Within rev-vdW-DF2, Si(OEt)4 adsorbed on bare Cu(100) (coverage 0.99 per nm², intact) is found to have a shortest bond from adsorbate O to surface Cu of 2.32 Å.